| compound | space group | system | theory | remark | heat of solution from its element [eV] |
|---|---|---|---|---|---|
| cubic NiCo3Si8 | Pm-3m, cubic | arsenic dissolved at low concentration | DFT-r2SCAN | it replaces Si; with a chemical potential of -0.3 eV for the replaced atom | 0.57 |